Computed values

## orthorhombic In3PSb2 in Imm2, No. 44
DFT (PBEsol) results
remark: doubtful
Voigt–Reuss–Hill shear modulus: 23.56 GPa
Young's modulus E in the Hill approximation: 60.91 GPa
Poisson's ratio (Voigt–Reuss–Hill average): 0.292
empirical Vickers hardness estimate: 3.558 GPa
polycrystalline longitudinal sound velocity: 3.830 km s⁻¹
polycrystalline shear wave velocity: 2.074 km s⁻¹